DFT results

According to hybrid DFT (HSE06), Ga3NBi2 in #123 has a theoretical E_g of 0.00 eV.
At the HSEsol level, Cs2LuScTe4 in #166 shows a theoretical min. direct gap of 2.296 eV.